First-principles data

orthorhombic CaO3Zr | HSE06 | theoretical E_gap: 5.7 eV
CaLa3Pt2 in Pmc21, (010) surface | r²SCAN | surface energy γ: 0.6 J/m²
GaSiO3 in P1 | HSE06 | theoretical E_gap: 5.2 eV
rock-salt SY in #225 | r²SCAN | mass per unit volume: 4.76 g cm⁻³ | signed distance to the hull of all other phases (positive above): -27 meV atom⁻¹ | DOS at EF: 0.45 per eV per atom; vs experiment: density 4.95 g/cm³
tetragonal Cu4MnSe4 (copper manganese selenide) in #121 | r²SCAN | maximum magnetic moment on an individual atom: 3.76 μB | saturation magnetization: 0.21 T | magnitude of the spin polarisation of the Fermi-level density of states: 51 % | magnetic energy difference ΔE = E_other − EFM (lowest-energy other order): 21 meV per magnetic atom
cubic Mn3ZnC (manganese zinc carbide) in #221 | r²SCAN | modulus of elasticity in shear: 92 GPa | elastic modulus: 221 GPa
CSTi2 MAX phase | r²SCAN | bulk elastic modulus: 189 GPa; vs experiment: bulk modulus 145 GPa (sound velocities)
rhombohedral intermetallic Th2TiAl3 in #166 | r²SCAN | modulus of elasticity in shear: 56 GPa | elastic modulus: 139 GPa
tetragonal KMgAs (potassium magnesium arsenide) in #129 | r²SCAN | mean atomic volume: 27 Å^3/atom
tetragonal ordered ZnTe0.5S0.5 in #115 | HSE06+D3 | Heyd–Scuseria–Ernzerhof (HSE06) bulk modulus B: 66 GPa | elastic shear modulus μ at the HSE06 level: 29 GPa | elastic modulus E at the HSE06 level: 75 GPa | vm: 2.619 km s⁻¹ | lowest shear modulus over all planes and directions: 17.8 GPa
tetragonal BPSi2 in #122 | AFQMC on cohesion (with the RPA's size correction) | auxiliary-field QMC cohesive energy E_coh: 4.95 eV/atom | relative correlation contribution to the cohesive energy: 37 %
rhombohedral BO3Rh in #167 | r²SCAN | mass per unit volume: 5.96 g cm⁻³ | signed distance to the hull of all other phases (positive above): -39 meV atom⁻¹ | atomisation energy per atom: 5.79 eV/atom